Within DFT-PBE, the (010) surface of HfZr2TiN2 [Amm2] (7.7 Å film) is found to have a density of states N(E) averaged over approximately EF ± 0.2 eV of 0.881 states/eV per atom.
Within optB88-vdW, intermetallic AgIn(100) surface [No. 12] (7.2 Å film) is found to have a density of states N(E) averaged over approximately EF ± 0.2 eV of 0.357 states/eV per atom.
ordered Zr0.5Ti0.5N(010) surface [No. 12] (4.7 Å film) was studied in DFT-PBEsol, where its density of states N(E) averaged over approximately EF ± 0.2 eV equals 0.516 states/eV per atom.
intermetallic Mn2Fe2Co [No. 12] was studied in DFT-r2SCAN, where its density of states N(E) averaged over approximately EF ± 0.2 eV equals 0.866 states/eV per atom, its spin polarization near the Fermi level equals 46.94 % and its largest local magnetic moment (spin contribution) equals 2.480 μ_B.
Within DFT (LDA), the (100) surface of Sr2CuO2Br2 [I4/mmm] (4.0 Å film) is found to have a density of states N(E) averaged over approximately EF ± 0.2 eV of 0.194 states/eV per atom.
intermetallic RhCo(11-20) surface [No. 166] (4.0 Å film) was studied in DFT-PBE, where its density of states N(E) averaged over approximately EF ± 0.2 eV equals 1.626 states/eV per atom, its spin polarization near the Fermi level equals -33.48 % and its largest local magnetic moment (spin contribution) equals 2.094 μ_B.
Within PW91, the (100) facet of platinum palladium germanide (PtPdGe2) [No. 31] (9.1 Å film) is found to have a density of states N(E) averaged over approximately EF ± 0.2 eV of 0.477 states/eV per atom.
Zr2CSn MAX phase [P63/mmc] was studied in DFT-PBE, where its density of states N(E) averaged over approximately EF ± 0.2 eV equals 0.378 states/eV per atom.
Within DFT-PBE, the (0001) surface of C40 NbSi2 [P6422] (11.0 Å film) is found to have a density of states N(E) averaged over approximately EF ± 0.2 eV of 0.757 states/eV per atom.
Within DFT-PBE, intermetallic Ru5Ni(100) surface [No. 31] (4.1 Å film) is found to have a density of states N(E) averaged over approximately EF ± 0.2 eV of 1.619 states/eV per atom.
HfSeTe [No. 156] was studied in optB86b-vdW, where its density of states N(E) averaged over approximately EF ± 0.2 eV equals 0.194 states/eV per atom and its mean Fermi velocity ⟨vF⟩ equals 3.922 10⁵ m/s.
Within vdW-DF-cx, ordered TiGe0.5Si1.5(100) surface [No. 5] (6.3 Å film) is found to have a density of states N(E) averaged over approximately EF ± 0.2 eV of 0.656 states/eV per atom.
Within DFT (LDA), the (0001) surface of Lu [P63/mmc] (13.4 Å film) is found to have a density of states N(E) averaged over approximately EF ± 0.2 eV of 2.158 states/eV per atom.
ordered Ta0.25Nb0.75N(100) surface [No. 44] (4.4 Å film) was studied in DFT-r2SCAN, where its density of states N(E) averaged over approximately EF ± 0.2 eV equals 0.634 states/eV per atom.
Within DFT-PBE, PtCoOSe(11-20) surface [No. 160] (4.7 Å film) is found to have a density of states N(E) averaged over approximately EF ± 0.2 eV of 0.973 states/eV per atom.
A (010) surface slab of intermetallic TaW (about 9 Å thick ({110} on the underlying cubic axes)) was studied in DFT-PBE, where its density of states N(E) averaged over approximately EF ± 0.2 eV equals 0.794 states/eV per atom.
intermetallic TiMo [No. 67] was studied in DFT-PBE, where its density of states N(E) averaged over approximately EF ± 0.2 eV equals 1.361 states/eV per atom.
CaNi2P2 [I4/mmm] was studied in DFT-PBE, where its density of states N(E) averaged over approximately EF ± 0.2 eV equals 0.428 states/eV per atom.
Heusler TiCo2Sn was studied in DFT-PBE (remark: doubtful), where its density of states N(E) averaged over approximately EF ± 0.2 eV equals 0.356 states/eV per atom.
Within DFT-r2SCAN, Hf3C2N [No. 139] is found to have a density of states N(E) averaged over approximately EF ± 0.2 eV of 0.176 states/eV per atom.
intermetallic NiPt(10-10) surface [No. 166] (5.5 Å film) was studied in DFT-PBE, where its density of states N(E) averaged over approximately EF ± 0.2 eV equals 1.608 states/eV per atom, its spin polarization near the Fermi level equals -61.22 % and its largest local magnetic moment (spin contribution) equals 0.914 μ_B.
Within DFT-r2SCAN, hexagonal close-packed iridium(0001) surface (15.6 Å film) is found to have a density of states N(E) averaged over approximately EF ± 0.2 eV of 1.262 states/eV per atom.
Within DFT-PBE, gold dioxide(001) surface [No. 141] (9.5 Å film) is found to have a density of states N(E) averaged over approximately EF ± 0.2 eV of 1.000 states/eV per atom.
Within DFT-PBEsol, intermetallic CdAl(10-10) surface [No. 166] (3.4 Å film) (remark: doubtful) is found to have a density of states N(E) averaged over approximately EF ± 0.2 eV of 0.494 states/eV per atom.